Calculated properties

r²SCAN+rVV10 predicts that In2TeSe (#160) has an electron band mass of 0.08 m_0.

DFT (PBE) predicts that Ge3Si7 (P1) (remark: doubtful) has a computed max. energy gap near E_F of 0.534 eV and a computed gap between the highest occupied and lowest unoccupied levels of 0.534 eV. In experiments on Si0.7Ge0.3 (alloy, amorphous), the optical gap is 1.5 eV (film, hydrogenated (a-SiGe:H), Tauc plot).

DFT-LDA gives S on the F site in sellaite (MgF2) (substituted fraction x = 1/16) a total magnetization of the cell of 1 μ_B and a largest local spin magnetic moment μ_spin of 0.456 μ_B.

MACE-MPA-0 (machine-learned potential) gives Cs4NCl (#215) a maximum zone-centre phonon frequency ω_max of the modelled cell of 265.1 cm-1.